{"formula": "Σ5 (210)[001] symmetric tilt grain boundary in fcc Ir", "case": "tensile test normal to the boundary, 0 K, zero in-plane strain, 30-site bicrystal, min. width 3.9 Å, GB separation 13 Å", "xc": "DFT-PBEsol", "remark": "not checked against measurements; the boundary gave way in part first, so it may depend much on the loading steps", "ideal tensile strength change with respect to the single crystal strained the same way in a minimal cell [%]": -29.2}